Calculated properties

compound & case & functional & remark & C 1s binding energy (referenced to the Fermi level, calibrated to one measured line) [eV] \\
\hline
bare Co(0001) & C atom (in C4O4W; bonded to O and W, and to 2 Co of the surface) of the adsorbed product of the step W(CO)5* → W(CO)4* + CO* (earlier: W(CO)6 dissociates at its bond to CO), coverage 1.19 per nm² & PBEsol ΔSCF on r²SCAN+rVV10 geometries & its lab check passed, but had no case like this; the product may have lower forms & 285.26 \\